First-principles data

With PET-OMat-S (machine-learned potential), we obtain for tetragonal MgZrCd [P4/nmm, #129] a bulk modulus of 58 GPa.

In the lab, Sc2O3 (Ia-3) shows a formation enthalpy of -455.4 kcal/mol (298 K). With DFT (PBEsol), we obtain for rhombohedral Sc$_{2}$O$_{3}$ (scandium oxide) [R$\bar{3}$c, #167] a formation energy of -3.61 eV/atom.

With AM05, we obtain for tetragonal Mg$_{3}$Zn$_{3}$Y$_{4}$Mn$_{2}$ [I4/mmm, #139] a density of states within about 0.4 eV of the Fermi level of 0.888 states/eV per atom, a spin polarisation near the Fermi level of -17.48 % and a largest spin moment on one atom of 3.538 μB.

With DFT (PBEsol), we obtain for trigonal CsGeSbI$_{6}$ [P312, #149] (under 3 GPa) (remark: without LO-TO splitting) a highest zone-center phonon of 179 cm-1.